First-principles data

[HSE06] Pb₄Al₆O₁₂Te [I-43m]: electron effective mass m* = 0.74 m0
[vdW-DF-C09] KAgHgS₂ [P1]: electron effective mass m* = 0.22 m0
[r2SCAN+rVV10] CdPbO₂ [Pmm2], under 8 GPa: electron effective mass m* = 0.40 m0
[r2SCAN+D3(BJ)] C₉H₈BrNO₂ [P-1], under 8 GPa (remark: doubtful): electron effective mass m* = 2.89 m0
[r²SCAN] Ag3NbS3Te [R3m]: electron effective mass m* = 1.30 m0
[LDA] BaZrHf2O7 [C2] (remark: doubtful): electron effective mass m* = 0.89 m0
[PBEsol] In₄GaYN₆ [P3]: electron effective mass m* = 0.11 m0
[rSCAN] Kr [Fm-3m], under 6 GPa: electron effective mass m* = 0.36 m0 [measured: Kr (solid, Fm-3m) at ambient pressure: electron mass 0.5 m_e (from Wannier series of methyl iodide impurity, impurity absorption spectra)]
[r2SCAN+D3(BJ)] CBr3F [Pnma] (remark: doubtful): electron effective mass m* = 1.52 m0
[WC] NaBaHgBi [F-43m] (remark: doubtful): electron effective mass m* = 0.44 m0
[LDA] MgZn₄STe₄ [I-4m2], +3% uniaxial deformation along [110]: electron effective mass m* = 0.10 m0
[rVV10] C₈H₅ClN₄ [P-1] (remark: doubtful: the cell isn't fully relaxed): electron effective mass m* = 1.87 m0
[r2SCAN+D3(BJ)] SnH₃Cl [Cmc2₁]: electron effective mass m* = 0.49 m0
[r²SCAN] Ag4SiGeS6 [P1], +2% uniaxial strain along [100]: electron effective mass m* = 0.21 m0
[r²SCAN] CsHgGaF6 [P312], +4.5% shear strain between [11-20] and [1-100]: electron effective mass m* = 0.79 m0
[rev-vdW-DF2] Hf₄SnS₇Se₃ [P3m1]: electron effective mass m* = 0.47 m0
[SG4] Ag₃AuS₂ [R32]: electron effective mass m* = 0.41 m0
[AK13] C₃₀H₁₈ [C2/c]: electron effective mass m* = 2.11 m0
[SCAN] YbFCl [P4/nmm], under 3 GPa: electron effective mass m* = 0.47 m0
[r²SCAN] Ga₄AlN₂As₃ [Imm2]: electron effective mass m* = 0.07 m0
[rMS-RPBEl] C9Fe3O9Te2 [P-1], at 1.5 GPa: electron effective mass m* = 3.92 m0
[HSE06+D3] F [Fmmm], under 4 GPa: electron effective mass m* = 1.22 m0
[PBEsol] Cs3NbO4 [Imm2]: electron effective mass m* = 0.53 m0
[r²SCAN] PbBeZnSe₃ [P3m1]: electron effective mass m* = 0.58 m0